When L12 TiPd3 (-3.6% strain along the [111] axis, no transverse cell relaxation) is calculated with WC+SOC, the density of states N(E) averaged over approximately E_F ± 0.2 eV is 0.553 states/eV per atom and the average Fermi velocity is 2.129 10⁵ m/s.
When SrP (P63/mmc) (relaxed from the NiAs structure type) is calculated with MS-PBEl (remark: doubtful: it includes the strain energy of another functional's geometry), the enthalpy of formation is -0.61 eV/atom.
We ran PET-MAD-S 1.6 (machine-learned potential) on CsMg2Sn2As3 (Pmmm) (remark: without LO-TO splitting) and found that its highest Γ-point phonon frequency is 273 cm^-1.
When TaW2Mo5 (P42/mmc) is calculated with r²SCAN, the average volume per atom is 15.9 Å3/atom.